Simulation summary

Compound, Symmetry, System, Method, Result
CNbSiW, Pmm2, -, DFT-PBEsol, density of states within about 0.4 eV of the Fermi level 0.438 states/eV per atom
CoNiPt, P4/nmm, -, DFT-PBE, density of states within about 0.4 eV of the Fermi level 1.224 states/eV per atom; spin polarisation near the Fermi level -53.04 %; largest spin moment on one atom 1.810 μB
AlRu, P4/mmm, "neutral Ru on the Al site, -2.4% biaxial strain in the (001) plane, 32-atom supercell", AM05, density of states within about 0.4 eV of the Fermi level 0.789 states/eV per atom
S2Se2TaW, P3m1, "Sb-for-Se substitution (next to 3 W), 1 out of 8", rVV10, density of states within about 0.4 eV of the Fermi level 0.596 states/eV per atom
Ge2Si3Sn5, R3m, "Tl-for-Sn substitution (site 2 of 5), 20% Tl doping", DFT-PBEsol, density of states within about 0.4 eV of the Fermi level 0.371 states/eV per atom
MoN4Nb2Ti, P-3m1, "W-for-Ti substitution, 1 out of 4", DFT-PBE, density of states within about 0.4 eV of the Fermi level 0.404 states/eV per atom
theta-CuGa2, -, "Pt-for-Cu substitution, 12.5% Pt-doped, under -0.75% (001) epitaxial strain", DFT-PBE, density of states within about 0.4 eV of the Fermi level 0.265 states/eV per atom
Ti2NbVSi8, C222, -, DFT-PBEsol, density of states within about 0.4 eV of the Fermi level 0.324 states/eV per atom